Calculated properties

Calculations on the Sn–In complex (Sn_Hf–In_Hf) in monoclinic HfO2 [P21/c] (charge -1, atom: O with 2 Hf at 2.12 to 2.24 Å, 1 Sn at 2.14 Å and 1 In at 2.26 Å, 2.1 Å from the defect) with r²SCAN yield a net Bader charge on O in the ground state of -1.33 e and an O Bader charge variation ΔQ with respect to the perfect lattice of 0.02 e. Calculations on the N–La complex (N_O–La_Zr) in zircon (ZrSiO4) (charge 0, spin 1, about Cs symmetry, nucleus: O with 1 Si at 1.63 Å and 2 Zr at 2.15 to 2.30 Å, 2.59 Å from the atom with the most spin, mean of 2 alike) with HSE (remark: the ground state is unsure) yield an isotropic ¹⁷O hyperfine constant A_iso of -8.69 MHz, an electron–nuclear dipolar coupling constant T for ¹⁷O (A∥ = A_iso + 2T) of -6.04 MHz, a ¹⁷O quadrupole coupling constant of -2.42 MHz, a η_EFG of 0.71, a Voronoi spin population of the atom of 0.065 electrons and a s-orbital spin population in the atom's PAW sphere of 0.003 electrons. Calculations on the reaction 5 Sc(MeCp)3(g) + 9/2 SiCl4(g) → Sc5Si3(s) + 15 cyclo[C(CH2)CHCHCHCH](g) + 3/2 SiCl2(g) + 15 HCl(g) with r2SCAN+rVV10//rev-vdW-DF2 (remark: this method missed its lab check, putting depositions too far uphill) yield an E_elec(products) − E_elec(reactants) of 48.29 eV, a Gibbs free energy change at 200 °C for gaseous reactants and products each at 1 bar of 29.65 eV, a Gibbs free energy change at 300 °C for gaseous reactants and products each at 1 bar of 26.30 eV and a Gibbs free energy change at 400 °C for gaseous reactants and products each at 1 bar of 22.96 eV. Calculations on gaseous YFCl2 (name: dichlorofluoroyttrium) with binary-encounter-Bethe (BEB) theory on G0W0 levels//ωB97X-D3(BJ) (remark: not checked against measurements) yield a ⟨σ_ion v⟩ for Maxwellian electrons at kT_e = 2 eV of 2.2e-16 m³/s, a ⟨σ_ion v⟩ for Maxwellian electrons at kT_e = 3 eV of 2.2e-15 m³/s, a ⟨σ_ion v⟩ for Maxwellian electrons at kT_e = 5 eV of 1.6e-14 m³/s and a ⟨σ_ion v⟩ for Maxwellian electrons at kT_e = 10 eV of 8.4e-14 m³/s. With rev-vdW-DF2, we obtain for the reaction Ru(Me-amd)2(CO)* → Ru(Me-amd)2* + CO* on Al/Ru-terminated RuAl(110) (Me-amd: N,N'-dimethylacetamidinate) (remark: this method missed its lab check; the saddle has no imaginary mode on a rigid slab; the barrier may be too low, as DFT didn't follow the whole path) a transition-state energy relative to the adsorbed reactant of 0.16 eV. With rev-vdW-DF2, we obtain for the band of the O-H stretch of hydrogen-bonded OH bonded to three In (one mode per cell) at the reacting site after the step O-H* + HfCl4 → O-HfCl3* + HCl on hydroxylated bixbyite In2O3(111), with 3.4 bridging OH per nm² (1.8 nm² cell) (remark: the product may have lower forms) a d_avg of the bonds involved in the stretching mode of 0.988 Å. Calculations on the transition state of the gas-phase ligand exchange ReF6 + AlCl3 → ReClF5 + AlCl2F (doublet path, step 1 of 2) with ωB97X-D3(BJ) yield a d(Al–F) for the bond formed by the reaction of 1.90 Å and a Mayer bond order of the Al–F bond formed in the reaction of 0.45. With ωB97M-V//r2SCAN+rVV10, we obtain for the reaction Si3H8(g) + H* → SiH3* + Si2H6(g) (exchange with a surface group; the molecule's Si atom gives one of its own H atoms to the leaving group, and takes the surface's) at a surface Si atom on hydrogen-terminated Si(110) surface (1.25 nm² cell) (remark: not checked against measurements) a reaction barrier, largest energy increase from a minimum to a saddle of 1.86 eV and a ΔE‡_rev, largest rise from a minimum to a saddle of 1.89 eV. With rev-vdW-DF2, we obtain for the band of the O-H stretch of OH bonded to two Al (the higher in wavenumber of 2 such; 2 modes per cell) at the reacting site before the step O-H* + Ru(EtCp)2 → O-Ru(EtCp)* + EtCpH on hydroxylated alpha-Al2O3 (0001) carrying 15.3 × 10¹⁴ bridging OH/cm² (1.4 nm² cell) (remark: such values missed their lab check in r2SCAN+rVV10) an intensity-weighted mean harmonic frequency of 3732 1/cm. Calculations on scission of surface-bound SiCl2OCH(CH3)2 into surface-bound CH3CH(CH3)O and SiCl2 on the Si/Ti termination of Ti5Si3(0001) with optB88-vdW//rev-vdW-DF2 (remark: not checked against measurements; the program warned about an electronic state) yield a reaction energy with each species adsorbed separately of -1.15 eV. With r2SCAN+rVV10, we obtain for cation–anion codoped Pca2₁ HfO2 (Sc on 6.25% of cation sites, H on 3.12% of anion sites) (stress-free, one quasi-random Hf30Sc2O62H2 cell) a mean Bader charge on Sc atoms of 2.11 e, a mean Bader charge on Hf atoms of 2.73 e, a mean Bader charge on O atoms of -1.37 e and a mean Bader charge on H atoms of -0.66 e. Calculations on an N atom (bonded to 2 C and Si; one of 3 alike) of intact adsorbed SiH(NMe2)3 on bare, unpassivated (001) surface of the C54 polymorph of TiSi2 (coverage 0.64 per nm²) with PBEsol ΔSCF on r2SCAN+rVV10 geometries (remark: its lab check passed, but had no case like this; the thin slab distorts; the surface is metastable, as it has a lower form; the hole is probably overscreened in this small cell) yield a BE(N 1s) relative to the Fermi edge with single-line experimental calibration of 399.48 eV. Calculations on the band of the Ru-O stretch of O bonded to two Ir and Ru (one mode per cell) at the reacting site after the step RuCp2 → Ru(C5H5)* + C5H5* on O/Ir(111) at θ = 1/4 ML, fcc hollow sites, (2×2) (1.0 nm² cell) with rev-vdW-DF2 (remark: not checked against measurements; the product may have lower forms) yield a per-cell infrared absorption intensity for light polarized normal to the surface of 0.1 km/mol. Calculations on an O atom (bonded to 1 In and 2 Ga; 2.76 Å from the defect) at an O vacancy holding two H (charge +2; as one H on metal and a hydroxyl; the missing O was bonded to 2 Ga and 1 Zn; nearest metals Ga at 1.8 Å, Zn at 1.9 Å, Ga at 2.8 Å, Ga at 3.2 Å and In at 3.5 Å) in amorphous phase of In-Ga-Zn-O with 10:1:1 cation stoichiometry with r²SCAN (remark: such values missed their lab check; a learned potential made the glass) yield a ¹⁷O quadrupole coupling constant (C_Q) of 6.42 MHz and a quadrupolar asymmetry of 0.07. With r2SCAN+rVV10, we obtain for the band of the O-H stretch of hydrogen-bonded OH bonded to Si (the lower in wavenumber of 2 such; one mode per cell) at the reacting site before the step O-H* + O-Si(nPr)Cl2* → (O)2Si(nPr)Cl* + HCl (earlier: Si(nPr)Cl3 binds at O-H and loses Cl as HCl) on a-SiO2 surface at a coverage of 4.1 OH/nm² (1.5 nm² cell) (remark: such values missed their lab check in r2SCAN+rVV10; one small patch, and a learned potential made the glass) a band position (harmonic approximation) of 3480 1/cm and a harmonic vibrational frequency upon H-to-D isotopic substitution of 2536 1/cm. Calculations on the ligand transfer F* + SiF3Cl → Cl* + SiF4, which hands Cl to a top Ga atom (originally bonded to 3 F and 2 O) on (010) surface of fluorinated β-Ga2O3, 11.6 F atoms/nm² (1.37 nm² cell) with rev-vdW-DF2//r2SCAN+rVV10 (remark: not checked against measurements; includes a rearrangement after desorption; the ligand ends on another atom; the surface is metastable, as it has a lower form) yield a product desorption energy of -0.51 eV.